{"formula": "rhombohedral Ta2Co3Cu", "sg": "#166", "xc": "SevenNet-l3i5 (machine-learned potential)", "volume [Å³/atom]": 13.0}
{"formula": "famatinite (Cu3SbS4)", "case": "+1% uniaxial deformation along [100]", "xc": "hybrid DFT (HSE06)", "remark": "doubtful", "calculated min. direct gap [eV]": 0.807, "expt.": "unstrained Cu3SbS4 (famatinite, I-42m): band gap 0.74 eV (298 K)"}
{"formula": "triclinic MgGa2Te3Se", "sg": "#1", "xc": "DFT (PBEsol)", "volume [Å³/atom]": 29.8}
{"formula": "β-GaS", "case": "-1.5% uniaxial deformation along [0001]", "xc": "r2SCAN+D3(BJ)", "calculated min. direct gap [eV]": 2.106, "expt.": "unstrained GaS (P63/mmc): smallest direct gap 2.8 eV (298 K, approximate one-photon absorption edge)"}
{"formula": "tetragonal CdHgS2", "sg": "#115", "case": "4/4 superlattice", "xc": "PET-MAD-S 1.6 (machine-learned potential)", "mean κ_lat (T = 300 K) [W/m·K]": 1.006, "phonon thermal conductivity κph in the plane normal to c at 300 K [W/m·K]": 1.163, "lattice thermal conductivity κL along c at 300 K [W/m·K]": 0.692, "average lattice thermal conductivity of the isotopically pure crystal at 300 K [W/m·K]": 1.019}
{"formula": "SiBiSe3", "sg": "R-3", "xc": "BEEF-vdW", "electron effective mass m* [m_e]": 0.20}
{"formula": "Ru2ZnAl3", "sg": "Cmmm", "xc": "PET-OMAD-S (machine-learned potential)", "formation energy [eV/atom]": -0.53}
{"formula": "La2CoNiO6", "sg": "R-3", "xc": "BLYP", "N(E) within ~0.4 eV of EF [states/eV per atom]": 0.533, "electron spin polarization in an energy window around EF [%]": -51.73, "largest local spin magnetic moment μ_spin [μB]": 1.136}
{"formula": "rhombohedral V2CSn", "sg": "#166", "xc": "optB86b-vdW", "N(E) within ~0.2 eV of EF [states/eV per atom]": 1.019, "average vF [10⁵ m/s]": 3.002}
{"formula": "triclinic AsSBr", "sg": "#2", "xc": "vdW-DF3-opt2", "remark": "without LO-TO splitting", "maximum zone-center phonon frequency (no LO-TO splitting) [cm-1]": 323}
{"formula": "trigonal NaLi2AcP2", "sg": "#164", "xc": "DFT (r2SCAN)", "volume [Å³/atom]": 20.3}
{"formula": "orthorhombic Hf2CuAl", "sg": "#47", "xc": "BEEF-vdW", "minimum optical phonon frequency ω_min at the Γ point (imaginary modes negative) [cm-1]": 86.25}